Computed values

Q: What does PBEsol give for monoclinic Ge2SiN4 [Cc, #9] (-2.4% (001) biaxial strain)?
A: The distance from Ge to its farthest first-shell neighbor is 1.861 Å and the strain perpendicular to the (001) plane is 1.472 %.

Q: What does HSE06 give for monoclinic ordered Sn0.125Si0.875 [Cm, #8] (remark: doubtful: the step to a band edge, which was taken from another method's bands, may not hold here)?
A: The theoretical electronic band gap is 0.88 eV.

Task: estimate the PBE0@PBE result for tetragonal K2MgH4 [I4/mmm, #139] ((001) plane strained biaxially by +3.6%, remaining dimensions unchanged).
Answer: theoretical electronic band gap 5.10 eV

Q: What does PBE give for tetragonal Sr2BiNbO6 [P4/mmm, #123]?
A: The E_f is -2.25 eV per atom.

Task: estimate the PBE+D4 result for trigonal ordered GaSe0.5S0.5 [P3m1, #156] (P3m1 ordered phase, 33% dissimilar pairs) (remark: doubtful: it includes the strain energy of another functional's geometry).
Answer: energy difference ΔE with respect to the P-6m2 arrangement having 33% dissimilar-atom pairs 0.029 meV atom⁻¹

Task: estimate the PBE result for monoclinic ordered Ge0.5Si2.5N4 [Pm, #6] (ε_[010] = +2%, uniaxial).
Answer: longitudinal stress in uniaxial tension (+) or compression (−) 8.790 GPa

Q: What does SevenNet-0 (machine-learned potential) give for monoclinic CdZn3Se2Te2 [Pm, #6] (-1.2% (001) biaxial strain)?
A: The strain energy per atom is 1.743 meV atom⁻¹ and the direction-averaged in-plane stress σip (positive for tension) is -0.831 GPa.

As measured, unstrained Sn3N4 (γ, spinel, Fd-3m) has a band gap of 1.55 eV.
Task: estimate the PBE result for β-Sn3N4 [P63/m] (-3% uniaxial strain along [0001]).
Answer: theoretical electronic band gap 0.00 eV

Task: estimate the PBE result for TaNbSb2 [Imm2] (remark: without LO-TO splitting).
Answer: highest optical phonon frequency at Γ 225 cm-1

Task: estimate the PET-OMAD-S (machine-learned potential) result for monoclinic ordered Ge0.5Si4.5C [Cm, #8].
Answer: Debye temperature from elastic wave velocities 603.3 K

Task: estimate the LDA result for orthorhombic BaPbZr2O6 [Cmmm, #65].
Answer: lowest zone-center optical phonon frequency (negative if imaginary) -106.2 cm-1

Task: estimate the MACE-MPA-0 (machine-learned potential) result for TaVS5 [I4mm] (at 1 GPa).
Answer: mean atomic volume 31.8 Å³/atom

Q: What does r2SCAN give for tetragonal YNbO4 [P-4m2, #115] (remark: doubtful)?
A: The effective mass of electrons is 0.69 mₑ.

Q: What does PBE give for tetragonal Pb2ZrTiO6 [P4mm, #99] (-2% (001) biaxial strain)?
A: The strain energy per atom is 3.162 meV atom⁻¹ and the direction-averaged in-plane stress σip (positive for tension) is -1.663 GPa.

Q: What does PBEsol give for tetragonal NaPb [P4/mmm, #123]?
A: The theoretical electronic band gap is 0.00 eV.

Q: What does PBE give for orthorhombic TaWMo2Ge4Si4 [Imm2, #44] (pressure: 20 GPa)?
A: The mean atomic volume is 13.5 Å³/atom.

Q: What does MS2 give for trigonal CsTlSnF6 [P3m1, #156] (remark: doubtful: it includes the strain energy of another functional's geometry)?
A: The E_f is -2.42 eV per atom.

Q: What does SevenNet-0 (machine-learned potential) give for tetragonal BaSrTi2O6 [I4mm, #107] ([001], [100] shear strain component = +4.5%) (remark: doubtful: the reference from which the result counts may be unsound)?
A: The strain energy per atom is 5.720 meV atom⁻¹.

Task: estimate the PBEsol result for A15 Nb3Pt [Pm-3n, #223] (pressure: 8 GPa).
Answer: density of electronic states g(E) within roughly 0.2 eV on either side of the Fermi level 1.156 states/eV per atom

Q: What does MACE-MPA-0 (machine-learned potential) give for monoclinic Ag2Ni3Sn2 [Cm, #8] (-3% (010) biaxial strain)?
A: The strain energy per atom is 10.98 meV atom⁻¹ and the direction-averaged in-plane stress σip (positive for tension) is -3.633 GPa.

Q: What does HSE03 give for monoclinic Cu2CdSnO4 [C2/m, #12]?
A: The theoretical electronic band gap is 1.27 eV.

When HfSiO4 (hafnon, zircon type, I41/amd) is measured, the density is 7 g/cm³.
Q: What does PBEsol give for orthorhombic HfSiO4 [Cmmm, #65]?
A: The mass density is 7.314 g/cm³, the average nearest-neighbour interatomic distance is 1.855 Å, the unit-cell edge length b is 6.529 Å and the c-axis lattice parameter is 2.957 Å.

Task: estimate the PBE0 result for monoclinic HfZrTi2O8 [Pm, #6].
Answer: theoretical electronic band gap 5.35 eV

Q: What does PET-OMat-S (machine-learned potential) give for trigonal Ga3Al3PAs5 [P3m1, #156]?
A: The c44 is 34.01 GPa.